{"compound": "Ba2CdB2O6", "space_group": "C2/m", "system": "(100) surface, 8.5 Å film", "method": "DFT-HSE06", "computed energy gap [eV]": 4.08}